Computed values

Crystal, Space group, System, Functional, Result
Ga2Zn4O7, No. 194, -, SevenNet-l3i5 (machine-learned potential), formation energy -1.6 eV/atom
InZnScO4, No. 160, strained +4.5% in shear between [0001] and [1-100], SCAN, theoretical lowest direct band-gap energy E_dir 2.062 eV